Simulation summary

[HSE06-D3(BJ)//r2SCAN+rVV10] hydroxylated α-cristobalite SiO2(101) with 4.9 single silanols per nm², reaction O-VOCl2* + H2O → O-VCl2(OH)2* (addition across a double bond; following O-H* + VOCl3 → O-VOCl2* + HCl; the grafted V is bonded to one O of the surface), surface cell area 1.63 nm² (remark: not checked against measurements): Ea from the adsorbed state = 1.29 eV, ΔE‡ measured from the infinitely separated reactants = 0.56 eV, reverse barrier height Eb,rev = 0.05 eV
[HSE06-D3(BJ)//r2SCAN+rVV10] Si(110), with one H on each top Si atom, etch step (*Si)Si(OH)3 + H2O(g) → *SiH + Si(OH)4(g) (H2O breaking the last Si-Si back bond; once the site has reacted with 2 H2O), 1.25 nm² cell (remark: r2SCAN+rVV10 missed its lab check on barriers): Ea (from the adsorbed state) = 1.16 eV, transition-state energy minus the sum of the isolated reactant energies = 0.69 eV
[RPBE//r2SCAN+rVV10] H-terminated Ge(110), reaction GeH3SiH3(g) + H* → GeH3* + SiH4(g) (exchange with a surface group; the molecule's Ge atom gives one of its own H atoms to the leaving group, and takes the surface's) at a surface Ge atom, surface cell area 1.36 nm² (remark: not checked against measurements): Ea from the adsorbed state = 1.41 eV, ΔE‡ measured from the infinitely separated reactants = 1.58 eV, reverse activation barrier measured from the adsorbed final state = 1.57 eV, effective energy barrier including the desorption step (largest climb from any state to any later state) = 1.58 eV